{"compound": "W4ON5", "space_group": "Cm", "method": "HSE06", "net magnetic moment μ [μB per atom]": 0.00}
{"compound": "CoMo3P4", "space_group": "Pnnm", "method": "r2SCAN+rVV10", "net magnetic moment μ [μB per atom]": 0.00}
{"compound": "MnMoGe", "space_group": "Pnma", "method": "r2SCAN", "net magnetic moment μ [μB per atom]": 0.00}
{"compound": "Sc3Ni20P6", "space_group": "Fm-3m", "method": "r2SCAN", "net magnetic moment μ [μB per atom]": 0.00}
{"compound": "RuLa2N3", "space_group": "Immm", "method": "r2SCAN", "net magnetic moment μ [μB per atom]": 0.00}
{"compound": "CuSi2O5", "space_group": "C2/m", "method": "r2SCAN+U+rVV10", "remark": "the magnetic order is undecided", "net magnetic moment μ [μB per atom]": 0.12}
{"compound": "post-spinel lithium manganese oxide", "method": "r2SCAN+U", "net magnetic moment μ [μB per atom]": 1.00}
{"compound": "TlAu3Se2", "space_group": "P-3m1", "method": "r2SCAN+rVV10", "net magnetic moment μ [μB per atom]": 0.00}
{"compound": "Sc2S5", "space_group": "Imm2", "method": "r2SCAN+rVV10", "net magnetic moment μ [μB per atom]": 0.00}
{"compound": "CuSrSb2O5", "space_group": "P1", "method": "r2SCAN", "net magnetic moment μ [μB per atom]": 0.00}
{"compound": "Al2Sr3S6", "space_group": "Pbam", "method": "r2SCAN", "net magnetic moment μ [μB per atom]": 0.00}
{"compound": "rhombohedral germanium selenide", "space_group": "R3m", "method": "optB86b-vdW", "net magnetic moment μ [μB per atom]": 0.00}
{"compound": "VGaFe2O6", "space_group": "R3", "method": "r2SCAN+U", "net magnetic moment μ [μB per atom]": 0.20}
{"compound": "Re4La2SrO12", "space_group": "Pmm2", "method": "HSE06", "net magnetic moment μ [μB per atom]": 0.63}
{"compound": "WBeZn2N4", "space_group": "I-4", "method": "r2SCAN", "net magnetic moment μ [μB per atom]": 0.00}
{"compound": "ZnTiSb2O6", "space_group": "R3", "method": "r2SCAN+rVV10", "net magnetic moment μ [μB per atom]": 0.00}
{"compound": "CuCa2Se3", "space_group": "Cmc21", "method": "r2SCAN", "net magnetic moment μ [μB per atom]": 0.00}
{"compound": "AlBe9Fe6Nb3Sc5", "space_group": "R3m", "method": "PBEsol", "remark": "the magnetic order is undecided", "net magnetic moment μ [μB per atom]": 0.00}
{"compound": "Bi3Cu", "space_group": "P-3", "method": "r2SCAN+rVV10", "net magnetic moment μ [μB per atom]": 0.00}
{"compound": "Ti2MgCN2", "space_group": "P-3m1", "method": "PBEsol", "net magnetic moment μ [μB per atom]": 0.00}
{"compound": "NaGaCr2O4", "space_group": "P3m1", "method": "r2SCAN+U", "remark": "the magnetic order is undecided", "net magnetic moment μ [μB per atom]": 0.00}
{"compound": "Al2TeS5", "space_group": "P1", "method": "r2SCAN+rVV10", "net magnetic moment μ [μB per atom]": 0.00}
{"compound": "PtSr3N2S2", "space_group": "Pm", "method": "r2SCAN", "net magnetic moment μ [μB per atom]": 0.01}
{"compound": "Ti6NiN7", "space_group": "R-3", "method": "r2SCAN", "net magnetic moment μ [μB per atom]": 0.00}